We ran r²SCAN on Au1 Ba6 In2 (P2_1/c) and found that its indium site moment is 0.25 μ_B. When Y6NiIr5 (Cmmm) is calculated with r²SCAN, the nickel site moment is 0.09 μ_B. When Fe2 Ni2 Pd2 Pt1 (C2/m) is calculated with r²SCAN, the iron site moment is 3.31 μ_B, the nickel site moment is 0.85 μ_B, the palladium site moment is 0.31 μ_B and the platinum site moment is 0.39 μ_B. When In1 Ni9 Sc2 (R-3m) is calculated with r²SCAN, the scandium site moment is -0.07 μ_B. When Co1 Pd1 Pt1 V1 (I-4m2) is calculated with r²SCAN, the vanadium site moment is -1.50 μ_B, the cobalt site moment is 1.89 μ_B, the palladium site moment is 0.11 μ_B and the platinum site moment is 0.08 μ_B. We ran r²SCAN on Fe5Ni6Pd (Cmmm) and found that its palladium site moment is 0.34 μ_B.